crystal  system  theory  remark  result
bare monoclinic-phase ZrO<sub>2</sub> (-111) substrate  surface Zr atom (bonded to 6 O, and to Cl of the adsorbate; 0.9 Å below the adsorbate-free surface's top heavy atom; one of 2 alike) beside intact adsorbed SiCl4, adsorption density 0.75 nm⁻²  HSE06 ΔSCF on r2SCAN+rVV10 geometries  its lab check passed, but had no case like this; at best metastable, as a reacted form is lower; less sure for a transition metal in a compound  E<sub>B</sub>(Zr 3d5/2) − E<sub>B</sub>(substrate Zr 3d5/2) 0.13 eV
NH/TiN(111) (1 ML, bulk-continuation N sites)  Zr atom (in C6H18N3Zr; bonded to 3 N, and to 3 N of the surface) of the adsorbed product of the step N-H* + Zr(NMe2)4 → N-Zr(NMe2)3* + HNMe2, adsorption density 1.08 nm⁻²  PBEsol ΔSCF on r2SCAN+rVV10 geometries  not checked against measurements; an idealized termination; the product may have lower forms; less sure for a transition metal in a compound  core-level Zr 3d5/2 binding-energy shift (relative to Zr bonded to 4 N in gaseous Zr(NMe2)4, after adding the adsorbate-free surface's work function) -2.06 eV